Computed values

compound, space group, functional, E_form [eV per atom], observed
Ba3Pt, P-3m1, r2SCAN+rVV10, -0.49, -
Se11S, "P2, monoclinic", r2SCAN+rVV10, 0.01, -
Rh2Te, "Fm-3m, cubic", r²SCAN, -0.23, -
NiGe2SiO7, "P1, triclinic", r2SCANh, -2.06, -
α-SnO, -, HSE06+D3, -1.29, formation enthalpy = -285 kJ/mol (298 K)
Be2AlSi3O5N3, "Pm, monoclinic", r²SCAN, -2.34, -
XeF2, "I4/mmm, tetragonal", r2SCAN+rVV10, -0.70, "formation enthalpy = -162.8 kJ/mol, or -0.5624 eV/atom (solid, 298.15 K)"
Mg2HgCdS4, "Pmm2, orthorhombic", r²SCAN, -1.08, -
Al2SnTe4, "I4, tetragonal", r²SCAN, -0.44, -
Sr2ZrTi(BO3)4, P-1, r²SCAN, -3.11, -
CaYIr4, "P-6m2, hexagonal", r²SCAN, -0.72, -
Cu2MgO4, "P2/m, monoclinic", r2SCAN+U, -1.16, -
GaAl3Sb4, "P-43m, cubic", r2SCAN+rVV10, -0.22, -
Ni2InO4, "Fd-3m, cubic", r²SCAN, -1.33, -
Sn2TaSe2, "Fmm2, orthorhombic", rev-vdW-DF2, -0.47, -
Bi2Hg4TaO3F7, Pc, r2SCAN+rVV10, -2.05, -
BaFe3NiP12, R-3, r²SCAN, -0.50, -
Ca6GeO8, Fm-3m, r2SCANh, -2.96, -
SiSF8, "R3m, rhombohedral", HSE06+D3, -2.45, -
La2MgO4, "Cmce, orthorhombic", PBE0, -3.30, -
K3TaNb2B6O18, Pmn21, r²SCAN, -2.72, -
Co6Ni9Ga, "P-6m2, hexagonal", r²SCAN, -0.02, -
In2Sb2B3N3Te6, "P3, trigonal", rev-vdW-DF2, -0.58, -
FeGa2Al, "P4_2/mnm, tetragonal", r²SCAN, -0.11, -
ZnBe4Te5, "I-4m2, tetragonal", HSE06, -0.51, -
VBO4, "I-4, tetragonal", PBEsol, -2.39, -
Cs4Na4Sb, "I4/m, tetragonal", r²SCAN, -0.12, -
Tm2PdSi3, "P6/mmm, hexagonal", r²SCAN, -0.93, -
K3Li4Lu7SnO16, R3m, HSE06, -2.77, -
CaSc2Hf3Co4Bi4Te2, "P3m1, trigonal", r²SCAN, -0.66, -
YAgGe2Te4, "R3m, rhombohedral", r²SCAN, -0.53, -
AlSnF5, "P2/c, monoclinic", r²SCAN, -3.22, -